Calculated properties

compound, symmetry, system, method, remark, result
V_O with added H near the a-Al2O3/a-SiO2 interface, -, "within non-crystalline Al2O3, 5.2 Å from interface no. 1", HSE06, one site in one model; not checked against measurements, binding energy (positive if bound) relative to a free H atom (charge -1 before and after) 2.91 eV; binding energy (positive if bound) relative to a free H atom (Fermi level at the CBM of amorphous Al2O3) 2.23 eV
LaCl3 (10-10) surface, -, "reaction La(dmae)3* → La vacancy + La(dmae)3(g) (dmae = 2-dimethylaminoethoxide) at a top La atom (originally bonded to 8 Cl), 1.96 nm² slab cell", HSE06-D3(BJ)//r2SCAN+rVV10, not checked against measurements, desorption energy of the etch product 5.27 eV
rhombohedral LaAlO3, R-3c, interstitial Pd, r2SCAN, -, Bader charge of the Pd atom (defect charge +2) 0.77 e; Bader charge of the Pd atom (defect charge +1) 0.48 e; Bader charge of the Pd atom (defect charge 0) 0.09 e
SiHI2_ad on the CoSi(100) facet terminated by both Co and Si and already bearing CH2CHCH2 at a surface density of 3.4 nm⁻², -, slab cell with a surface area of 1.17 nm², rev-vdW-DF2, "the layer rearranges into a higher form than its reference, and a lower one may exist", net Bader charge on the adsorbate -0.14 e; work function change on adsorption 0.60 eV; highest harmonic wavenumber of the adsorbate 2140 cm-1